Computed values

r2SCAN+rVV10 run on (10-14) surface of CoCl2 with one extra CoCl2 unit, reaction CoI2* → CoI2(g) at the added Co atom (originally bonded to 4 Cl), cell area 1.49 nm² (remark: not checked against measurements) finished: etch product desorption energy = 1.56 eV
ωB97M-V//ωB97X-D3(BJ) run on dissociative electron capture by gaseous Cr(CO)5(PF3) to form the Cr(CO)4(PF3)⁻ anion and neutral CO (remark: not checked against measurements) finished: thermochemical threshold at 0 K = -0.45 eV
r2SCAN+rVV10//rev-vdW-DF2 run on COOH adsorbed on Ru(0001) precovered with 2.9 tmm per nm², 1.02 nm² cell, tmm: trimethylenemethane (remark: the same calculation in rev-vdW-DF2 missed its lab check on clean surfaces) finished: energy of formation from H2O(g), CH4(g) and H2(g) = 1.46 eV, ΔΔE_ads vs. clean surface (positive = weaker binding) = 0.36 eV
PBEsol ΔSCF on r2SCAN+rVV10 geometries run on (101)-oriented α-cristobalite SiO2 with a single-silanol surface concentration of 4.9 × 10¹⁴ cm⁻², Cl atom (in C6H18ClGaSbSi2; bonded to Ga; accepting an H bond from O) of the adsorbed product of the step O-GaCl2* + Sb(SiMe3)3 → O-GaCl(Sb(SiMe3)2)* + SiMe3Cl (earlier: GaCl3 monomer binds at O-H and loses Cl as HCl), 0.61 nm⁻² coverage (remark: its lab check passed, but had no case like this; the product may have lower forms; less sure, as electrons probably drifted into a level that the hole pulls down) finished: E_B(Cl 2p3/2) (adsorbate-free surface E_vac = 0, calibrated to one experimental line) = 204.56 eV